Calculated properties

[r²SCAN molecular dynamics] initially clean Mo(110) with 10.7 H atoms added per nm², recoil ejection of Mo from the surface, kick along the outward normal to the Mo atom, which has 10 Mo-Mo and 3 Mo-H bonds to the surface and lies 1.06 Å below the highest atom, 0.84 nm² cell at 0 K, one trajectory after a recoil of 8.651 eV: peak magnitude of the restoring force acting on the Mo recoil = 3.11 eV/Å, height gained by the molybdenum atom at the force maximum = 0.39 angstrom, polar angle of the outgoing velocity as the Mo comes free = 31 °, lateral translational energy of Mo upon detachment from the surface = 0.14 eV, lattice kinetic energy as the departing Mo atom clears the slab = 0.35 eV, maximum substrate atom displacement at the moment of Mo escape = 0.44 angstrom